First-principles data

(10-10) 180° domain wall in wurtzite Ga0.565Sc0.435N, zigzag inversion domain boundary (IDB*), single random configuration of 216 sites by r²SCAN+rVV10 => mean Ga bond length inside a domain 1.965 Å, mean Sc bond length inside a domain 2.090 Å, avg. Ga bond length, DW region 1.962 Å, avg. Sc bond length, DW region 2.093 Å
(10-10) 180° domain wall in wurtzite GaN, IDB* model of the zigzag inversion domain boundary, ε11 = ε22 = +4% (3 = polar axis) by r²SCAN+rVV10 => mean Ga bond length inside a domain 1.985 Å, avg. Ga bond length, DW region 1.983 Å, d_mean(Ga) at the domain-wall-motion transition state 1.997 Å